First-principles data

At the r²SCAN+rVV10 level, a CsRu(CN)3(410) slab (space group Fm-3m) (remark: may be polar) shows an E_surf of 0.87 J/m².
At the r²SCAN+rVV10 level, a HfTaAs2(11-20) slab (space group P-6m2) shows an E_surf of 1.93 J/m².
At the GGA-PBEsol level, a V6ON5(10-13) slab (space group P-62m) shows an E_surf of 4.28 J/m².
At the r2SCAN meta-GGA level, a LiPd2Be15(01-12) slab (space group R-3m) shows an E_surf of 2.16 J/m².
At the r2SCAN meta-GGA level, a BaAg2Sn2(103) slab (space group I4/mmm) shows an E_surf of 0.58 J/m².
At the r2SCAN meta-GGA level, a CaGa2N2(20-21) slab (space group P63/mmc) (remark: may be polar) shows an E_surf of 1.41 J/m².
At the r2SCAN meta-GGA level, a Ti3Mo4C7(01-15) slab (space group R3m) shows an E_surf of 2.94 J/m².
At the r²SCAN+rVV10 level, a NOF3(31-1) slab (space group Cc) shows an E_surf of 0.10 J/m².
According to r2SCAN meta-GGA, a Sc3CS2(10-1) slab (space group C2/m) has an E_surf of 0.87 J/m².
At the r2SCAN meta-GGA level, the (11-20) surface of Mn2Co4AlSi (space group R-3m) shows an E_surf of 2.41 J/m².
At the r2SCAN meta-GGA level, a ScAlO3(01-12) slab (space group R3c) shows an E_surf of 1.64 J/m².
At the r2SCAN meta-GGA level, an Ag2Ga2TeS3(001) slab (space group C2) shows an E_surf of 0.36 J/m².
According to r2SCAN meta-GGA, the (213) surface of Zr6ReOs2 (space group I4/mcm) has an E_surf of 1.97 J/m².
At the r²SCAN+rVV10 level, a Ga2Ge3Se(105) slab (space group I-4m2) shows an E_surf of 0.95 J/m².
At the r²SCAN+rVV10 level, a TlYTe2(0001) slab (space group R-3m) shows an E_surf of 0.32 J/m².
At the r²SCAN+rVV10 level, the (0001) surface of Sb6Te13 (space group R-3m) shows an E_surf of 0.17 J/m².
According to r²SCAN+rVV10, a LiMoOBrF4(-111) slab (space group P1) (remark: may be polar) has an E_surf of 0.36 J/m².
According to r²SCAN+rVV10, an InGeP(132) slab (space group Pmn21) has an E_surf of 0.96 J/m².
At the r2SCAN meta-GGA level, a Sc7Hf2TaN10(010) slab (space group P2/m) shows an E_surf of 1.52 J/m².
According to r2SCAN meta-GGA, the (111) surface of Tl2MgNiAl10F36 (space group P-1) has an E_surf of 0.87 J/m².
According to r2SCAN meta-GGA, an InSe(001) slab (space group Cc) has an E_surf of 0.11 J/m².
According to r2SCAN meta-GGA, the (101) surface of chalcopyrite ZnSnAs2 (space group I-42d) has an E_surf of 0.66 J/m².
At the r2SCAN meta-GGA level, the (001) surface of Ga2Ti2O7 (space group C2/m) shows an E_surf of 0.69 J/m².
At the r2SCAN meta-GGA level, the (121) surface of KTeO3 (space group I4) (remark: perhaps lowered by a distortion) shows an E_surf of 0.38 J/m².
According to r2SCAN meta-GGA, a Ca2Ge7O16(001) slab (space group P-4b2) has an E_surf of 1.29 J/m².
According to r2SCAN meta-GGA, the (31-2) surface of NaCa2Lu2AsS4 (space group C2/m) has an E_surf of 0.54 J/m².
At the r2SCAN meta-GGA level, a Sm5Ir3(211) slab (space group P4/ncc) (remark: perhaps lowered by a distortion) shows an E_surf of 1.08 J/m².
According to r2SCAN meta-GGA, a RbGa5SnP6(0001) slab (space group P3m1) (remark: may be polar) has an E_surf of 0.54 J/m².
According to r2SCAN meta-GGA, a V3B2(211) slab (space group P4/mbm) has an E_surf of 3.69 J/m².
According to r2SCAN meta-GGA, a Li2Ti3Pd2AgIn3(010) slab (space group Imm2) has an E_surf of 1.34 J/m².
At the r2SCAN meta-GGA level, a Hf2As3(001) slab (space group P4/nmm) shows an E_surf of 0.72 J/m².
At the r2SCAN meta-GGA level, the (10-2) surface of CoOs2As6 (space group P-1) (no spin) (remark: may be polar) shows an E_surf of 1.49 J/m².